Crystal & Space group & Case & Functional & Calculated VBM–CBM gap [eV] \\
\hline
GeSi3(11-20) slab & R3m & 7.8 Å film, hydrogen-capped & HSE06@PBE & 1.84 \\
GaAlPSb(11-20) slab & R3m & 6.2 Å film & HSE06@PBE & 0.70 \\